Compound & Space group & Theory & Photon energy hν at the 1 per micron onset of direct absorption [eV] & Calculated offset of the absorption onset above the band gap [eV] & Photon energy hν at the 10 per micron onset of direct absorption [eV] & α_direct at λ = 589 nm [per μm] & Ideal solar cell efficiency for a 0.5 μm thick absorber with direct absorption only [%] \\
\hline
K3LaSb2O6 & P-3m1 & r²SCAN shifted to the HSE06 gap & 4.46 & 0.41 & 4.47 & 0.00 & 0.0 \\
LiMn(AsO4)(CO3) & P21 & r²SCAN+U shifted to the HSE06 gap & 3.40 & 0.08 & 3.72 & 0.00 & 1.6 \\
Sc2Zr2O7 & C2/m & r²SCAN shifted to the HSE06 gap & 6.10 & 0.15 & 6.30 & 0.00 & 0.0 \\
RbTlGa2F8 & I-4 & r²SCAN shifted to the HSE06 gap & 6.32 & 0.10 & 6.33 & 0.00 & 0.0 \\
Na7O2At3 & I4/mmm & r²SCAN shifted to the HSE06 gap & 2.87 & 0.05 & 4.53 & 0.00 & 6.0 \\
LiBrO3 & P21 & r²SCAN+rVV10 shifted to the HSE06 gap & 6.60 & 0.15 & 6.66 & 0.00 & 0.0 \\
C10H6Cl2N2S2 & P-1 & r²SCAN+rVV10 shifted to the HSE06 gap & 3.26 & 0.08 & 3.59 & 0.00 & 2.4 \\
SrBi6O4(PO4)4 & P-1 & r²SCAN shifted to the HSE06 gap & 5.02 & 0.09 & 5.23 & 0.00 & 0.0 \\
orthorhombic potassium cadmium trifluoride & - & r²SCAN shifted to the HSE06 gap & 6.88 & 1.46 & 7.20 & 0.00 & 0.0 \\
Cr2ZrO8 & Pmn21 & r²SCAN shifted to the HSE06 gap & 3.73 & 0.13 & 3.86 & 0.00 & 0.5 \\
Ba2SrRe2N6 & C2/m & r²SCAN shifted to the HSE06 gap & 3.10 & 0.27 & 3.74 & 0.00 & 3.1 \\
VOF3 & Pc & r²SCAN+rVV10 shifted to the HSE06 gap & 4.86 & 0.07 & 4.96 & 0.00 & 0.0 \\
RbTlUBr6 & P-31c & r²SCAN+U shifted to the HSE06 gap & 3.71 & 0.75 & 4.59 & 0.00 & 1.3 \\
MgI2·2H2O & C2/m & r²SCAN+rVV10 shifted to the HSE06 gap & 5.09 & 0.17 & 5.79 & 0.00 & 0.0 \\
Na2Ga2O3 & C2/m & r²SCAN shifted to the HSE06 gap & 3.77 & 0.07 & 4.43 & 0.00 & 0.3 \\
CsFeSbCl6 & C2 & r²SCAN+U+rVV10 shifted to the HSE06 gap & 3.70 & 0.14 & 4.42 & 0.00 & 0.5 \\
CdMn2Br6 & P-31m & r²SCAN+U+rVV10 shifted to the HSE06 gap & 4.69 & 0.64 & 5.04 & 0.00 & 0.0 \\
C16H10N4O4 & P-1 & r²SCAN+rVV10 shifted to the HSE06 gap & 4.15 & 0.06 & 4.31 & 0.00 & 0.0 \\
K2NaV5O14·5H2O & P-1 & r²SCAN shifted to the HSE06 gap & 3.75 & 0.01 & 3.83 & 0.00 & 0.4 \\
yttrium oxide iodide & P4/nmm & r²SCAN+rVV10 shifted to the HSE06 gap & 5.19 & 0.76 & 5.29 & 0.00 & 0.0 \\
C5H4O3 & P21/c & r²SCAN+rVV10 shifted to the HSE06 gap & 4.64 & 0.05 & 4.68 & 0.00 & 0.0 \\
RbHg3F7 & C2/m & r²SCAN shifted to the HSE06 gap & 3.62 & 0.66 & 4.80 & 0.00 & 1.4 \\
EuAl2Se2S2 & Cccm & r²SCAN+rVV10 shifted to the HSE06 gap & 3.26 & 0.17 & 6.56 & 0.00 & 2.3 \\
CaBi6O4(AsO4)4 & P-1 & r²SCAN shifted to the HSE06 gap+SOC & 4.35 & 0.08 & 4.55 & 0.00 & 0.0 \\